r2SCAN run on TmCoSi2 [Cmcm, no. 63] finished: elongation of the equilibrium shape = 1.16, flatness of the equilibrium shape = 1.009, share of the equilibrium shape on its main form of face = 36 %, mean surface energy of the equilibrium shape = 1.65 J/m², formation energy of a 5 nm particle = -0.548 eV per atom, sphericity of the equilibrium shape = 0.96
r²SCAN+rVV10 run on Cu2ZnSnTe2Se2 [C2] finished: elongation of the equilibrium shape = 1.04, flatness of the equilibrium shape = 1.114, mean surface energy of the equilibrium shape = 0.52 J/m², formation energy of a 5 nm particle = -0.239 eV per atom, sphericity of the equilibrium shape = 0.94
r²SCAN+rVV10 run on Cu15Te8 [P3m1, no. 156] (remark: with most of the surface rearranged) finished: elongation of the equilibrium shape = 1, flatness of the equilibrium shape = 1.631, share of the equilibrium shape on its main form of face = 46 %, mean surface energy of the equilibrium shape = 0.37 J/m², formation energy of a 5 nm particle = 0.010 eV per atom, sphericity of the equilibrium shape = 0.85
r2SCAN run on GdNbO4 [C2/c] finished: elongation of the equilibrium shape = 1.07, flatness of the equilibrium shape = 1.359, share of the equilibrium shape on its main form of face = 29 %, mean surface energy of the equilibrium shape = 1.05 J/m², formation energy of a 5 nm particle = -3.303 eV per atom, sphericity of the equilibrium shape = 0.91
r²SCAN+rVV10 run on stannite Cu2ZnSiTe4 finished: elongation of the equilibrium shape = 1, flatness of the equilibrium shape = 1.066, share of the equilibrium shape on its main form of face = 41 %, mean surface energy of the equilibrium shape = 0.55 J/m², formation energy of a 5 nm particle = -0.093 eV per atom, sphericity of the equilibrium shape = 0.95
r²SCAN+rVV10 run on digallium pentatelluride [I4/m, no. 87] finished: elongation of the equilibrium shape = 1.36, flatness of the equilibrium shape = 1, share of the equilibrium shape on its main form of face = 27 %, mean surface energy of the equilibrium shape = 0.38 J/m², formation energy of a 5 nm particle = -0.192 eV per atom, sphericity of the equilibrium shape = 0.94
r2SCAN run on GaGeO3 [P-31m, no. 162] (remark: with most of the surface rearranged) finished: elongation of the equilibrium shape = 1, flatness of the equilibrium shape = 1.06, share of the equilibrium shape on its main form of face = 36 %, mean surface energy of the equilibrium shape = 1.19 J/m², formation energy of a 5 nm particle = -1.702 eV per atom, sphericity of the equilibrium shape = 0.955
r²SCAN+rVV10 run on LaZn3In [Cmme, no. 67] finished: elongation of the equilibrium shape = 1.12, flatness of the equilibrium shape = 1.02, share of the equilibrium shape on its main form of face = 28 %, mean surface energy of the equilibrium shape = 1.231 J/m², formation energy of a 5 nm particle = -0.241 eV per atom, sphericity of the equilibrium shape = 0.94